First-principles data

r²SCAN predicts that perite PbBiO$_2$Cl has a high-frequency relative permittivity of 5.21, a wavenumber of the softest optical phonon of 68 cm^-1 and a highest zone-centre phonon wavenumber with the longitudinal-optical (LO) correction of 561 cm^-1. r²SCAN predicts that AsPS$_3$ [C2, #5] has a high-frequency relative permittivity of 6.11.